Simulation summary

compound & space group & functional & result \\
\hline
ordered Mg0.5Zn0.5Pt3 & P4/mmm & r²SCAN & zz component of the Mg electric-field-gradient tensor in its principal axis system 0.00 ×10²¹ V/m²; zz component of the Zn electric-field-gradient tensor in its principal axis system 0.00 ×10²¹ V/m² \\
Ba2RhGa & R3m & r²SCAN+rVV10 & colour parameter L* 76; color coordinate a* -8; CIELAB yellow-blue coordinate b* 6; colour coordinate C* (CIELAB) 10 \\
Ba2ScPaS6 & P21/c & r²SCAN+rVV10 & hole effective mass at 12° from the normal to the ab plane 2.1 m_e; hole effective mass at 12 degrees from the crystallographic a direction 3.0 m_e; hole mass along the b-axis 3.5 m_e \\
AlNSBr3 & P21/c & r²SCAN+rVV10 shifted to the HSE06 gap & calculated absorption onset relative to the band gap 0.10 eV; optical absorption edge at 10 μm⁻¹ (direct transitions only) 2.83 eV; α_direct at λ = 589 nm 0.00 per μm; ideal solar conversion efficiency of a 0.5 micron thick PV cell without phonon-assisted absorption 7.6 % \\